DD-RSH-CAM run on t-O2Zr, point defect Zn_Zr (remark: this charge state isn't settled) finished: displacement of Zn from the lattice site in charge state +1 = 0.25 Å, displacement of Zn from the lattice site in charge state 0 = 0.17 Å